With LAK on r²SCAN geometries, we obtain for an In atom (neighbours O at 2.06, 2.07, 2.12, 2.19 and 2.19 Å; nearest metal Ga at 2.90 Å; 4.53 Å from the defect) at an O vacancy (charge +1; the missing O was bonded to 2 In and 1 Ga; nearest metals Ga at 1.7 Å, In at 2.0 Å, In at 2.3 Å, Ga at 3.3 Å and Zn at 3.8 Å) in a-InGaZnO₄ at a low density of 4.75 g/cm³ (remark: a learned potential made the glass; this form is never the stable one in HSE06) a s-channel spin population in the atom's projector augmented-wave sphere of 0.002 electrons, a spin-up minus spin-down p occupancy of the atom's PAW sphere of 0.001 electrons and an on-site d spin population (PAW sphere) of 0.000 electrons.